HSE06 at r²SCAN's lattice predicts that the C(Si)–Ga(Si) pair in diamond cubic Si (Fd-3m, #227) (charge -1, C3v symmetry, local vibrational mode: the highest of 2, 2-fold degenerate) has a harmonic mode frequency ω (64-site supercell, Brillouin zone sampled at one point) of 657 cm-1. r²SCAN+rVV10 gives a loss peak (mostly the O-H stretch of OH bonded to Si) in the infrared difference spectrum (after less before, reacting groups only, field normal to the surface, 20 cm-1 line width) of the step O-H* + SiH3(NiPr2) → O-SiH3* + HNiPr2 on hydroxylated α-cristobalite SiO2(101) (single silanols, 4.9 OH/nm²) (1.6 nm² per periodic cell) (remark: such values missed their lab check in r2SCAN+rVV10; the product may have lower forms) a harmonic frequency of 3773 cm-1. r²SCAN+rVV10 predicts that the band of the rock of CH3 bonded to N (the highest in wavenumber of 3 such; 3 modes per cell) at the reacting site after the step N-H* + Hf(NMe2)4 → N-Hf(NMe2)3* + HNMe2 on β-Si3N4(0001) with 6.0 NH2 and 6.0 NH per nm² (1.5 nm² cell) (remark: such values missed their lab check in r2SCAN+rVV10; the product may have lower forms) has an intensity-weighted centroid of the harmonic frequencies of 1259 cm-1.